Calculated properties

* Ca3P in P21/m, monoclinic: r²SCAN+rVV10 (remark: metallic, and in good metals electrons carry most of the heat) B/G 1.61, longitudinal acoustic velocity 5.05 km s⁻¹, S-wave velocity VS 2.95 km s⁻¹, Debye velocity 3.27 km s⁻¹, Debye temperature 304 K, glass limit of κ_lat 0.59 W/(m K)
* C5H8N12O5 in P-1, triclinic: HSE06 calculated bandgap energy 3.9 eV
* NiIr3Sb12 in R-3, rhombohedral: r²SCAN+rVV10 mean Bader atomic volume of nickel 14.3 Å^3, mean Bader atomic volume of iridium 22.6 Å^3, mean Bader atomic volume of antimony 26.1 Å^3
* LaMg2PtSi in I4mm: r²SCAN silicon 3p occupation number per atom 3.6, centre of gravity of the occupied Si 3p states with respect to the Fermi energy -2.22 eV
* BaPt5Sn2 in Immm, orthorhombic: r²SCAN Fermi-level DOS including spin-orbit effects 0.56 per eV per atom
* ordered Ba0.5Ca0.5TiN2 in P4mm, tetragonal: r²SCAN calculated slope of the minimum direct gap vs. ln(V/V0) 1.03 eV, hydrostatic bulk modulus 117 GPa
* MnSc2TeO8 in Cmmm, orthorhombic: r²SCAN+U electron effective mass for density of states calculations 2.6 m₀, effective conduction band density of states (300 K) 1.1e+20 cm^-3, separation between the lowest conduction band and the next one of the same spin 1.12 eV, hole effective mass mh* 2.0 m₀, hole density-of-states effective mass 2.0 m₀, 300 K effective density of valence-band states NV 7.1e+19 cm^-3
* AgGa4S7 in Pmn21: r²SCAN+rVV10 shifted to the HSE06 gap direct optical absorption onset E_onset at 10 μm⁻¹ 0.54 eV, maximum theoretical PV efficiency for a 0.5-micrometer-thick absorber (direct absorption only) 15.1 %